coherently strained Zr on Nb(100) / rev-vdW-DF2 (remark: the same calculation in r2SCAN+rVV10 missed its lab check on wetting) / energy per atom to add ML 1, referenced to strain-free bulk metal (negative if wetting): -0.67 eV / energy cost per atom of growing monolayer 2 from strain-free bulk metal: 0.20 eV / energy cost per atom of growing monolayer 3 from strain-free bulk metal: 0.02 eV / excess surface energy of the monolayer-covered substrate over the bare substrate, bulk-metal reference: -1.00 J/m2 / first-layer binding energy per atom with respect to isolated gas-phase atoms (positive if bound): 7.03 eV / subsurface burial energy of the first monolayer, per atom (negative if burial is favored): 1.09 eV